DFT results

PBEsol run on Nb3C (Cmcm) (remark: without LO-TO splitting) finished: highest optical phonon frequency at Γ = 492 1/cm
HSE12s run on Zr2VAl3 (R-3m), -1.2% uniaxial strain along [0001] (remark: doubtful) finished: strain-induced change in total energy = 1.778 meV/atom, uniaxial stress (tension positive) = -2.775 GPa